{"compound": "L21 ZrCu2Al", "method": "r2SCAN", "average DOS within approximately ±0.2 eV of the Fermi level [states/eV per atom]": 0.296, "mean magnitude of the group velocity on the Fermi surface [10⁵ m/s]": 7.590}
{"compound": "D023 ZrAl3", "space_group": "I4/mmm, no. 139", "system": "+3% biaxial strain parallel to (001)", "method": "r2SCAN", "average DOS within approximately ±0.2 eV of the Fermi level [states/eV per atom]": 0.282, "strain-induced change in total energy [meV per atom]": 24.23, "average in-plane stress (tensile positive) [GPa]": 7.019}